orthorhombic Sn2BiNaS4 in No. 42 by HSE06 → theoretical band-gap energy (incl. SOC) 0.00 eV
monoclinic Na3In2P3O12 in No. 15 by HSE06 → theoretical direct gap E_g^dir 5.41 eV, theoretical band-gap energy (incl. SOC) 5.37 eV
monoclinic HgCuI3 in No. 12 by r2SCAN+rVV10 → average Bader volume of Cu 18.5 Å^3, average Bader volume of Hg 27.3 Å^3, average Bader volume of I 43.8 Å^3
orthorhombic Ru3NbY2 in No. 65 by r2SCAN → electric field gradient V_zz at Nb 0.51 ×10²¹ V/m², Nb quadrupolar asymmetry parameter η_Q 0.13, magnitude of the Nb quadrupole coupling constant 3.96 MHz, highest pure quadrupole resonance frequency of niobium 0.659 MHz
TlSb(CO3)2 in C2/c by r2SCAN+rVV10 shifted to the HSE06 gap → n (E ∥ b, λ = 589 nm) 1.86, n (λ = 589 nm, E at 5° to c) 1.93, refractive index (589 nm, nearly ⊥ bc plane) 2.03
orthorhombic MnTl2Br3Cl in No. 71 by r2SCAN+U+rVV10 → electron band mass 0.54 m_0
monoclinic CoCuS4 in No. 14 by r2SCAN → Cu 3d PDOS per atom integrated over occupied states 9.6, occupied Cu 3d band centre relative to E_F -2.69 eV, Co 3d PDOS per atom integrated over occupied states 7.7, occupied Co 3d band centre relative to E_F -2.21 eV, S 3p PDOS per atom integrated over occupied states 4.4, occupied S 3p band centre relative to E_F -4.91 eV
orthorhombic Sn2La6Ge in No. 38 by r2SCAN → electric field gradient V_zz at Sn 3.60 ×10²¹ V/m², Sn quadrupolar asymmetry parameter η_Q 0.94, electric field gradient V_zz at Ge 5.99 ×10²¹ V/m², Ge quadrupolar asymmetry parameter η_Q 0.18, magnitude of the Ge quadrupole coupling constant 28.4 MHz, highest pure quadrupole resonance frequency of germanium 4.72 MHz